The ligand transfer F* + AlCl2(CH3) → Cl* + AlFCl(CH3), which hands Cl to a top Al atom (originally bonded to 2 O and 2 F) on am-Al$_2$O$_3$ with 7.2 F per nm² of surface (1.11 nm² cell) was studied in r2SCAN+rVV10 (remark: one patch of a glass that a learned potential made; the surface is metastable, as it has a lower form), where its Cl-Al distance at the transition state (a bond that the reaction forms) equals 2.19 Å, its Al-F distance at the transition state (a bond that the reaction forms) equals 1.71 Å, its Al-Cl distance at the transition state (a bond that the reaction breaks) equals 2.91 Å, its F-Al distance at the transition state (a bond that the reaction breaks) equals 1.90 Å and its lower bound on the transition state's imaginary frequency equals 137 cm-1.